Calculated properties

DFT-HSE06 predicts that orthorhombic Eu2CuS3 (#62) has a computed band gap of 0.0 eV.
DFT-HSE06 gives orthorhombic InNpO4 (#65) a computed band gap of 3.1 eV.
DFT-HSE06 predicts that LaBiO2S (P21/m) has a computed band gap of 3.4 eV.
DFT-r2SCAN gives Hf2Zr4Al3N3 (C2/c) a computed band gap of 0.0 eV.
DFT-r2SCAN gives Ti5Ir6Cu (Immm) a computed band gap of 0.0 eV.
DFT-r2SCAN gives hexagonal YCo(CN)6 (#194) a computed band gap of 4.7 eV.
DFT-HSE06 predicts that rocksalt RaO has a computed band gap of 3.1 eV.
r2SCAN+rVV10 predicts that Cu2GaCl6 (P-1) has a computed band gap of 0.5 eV.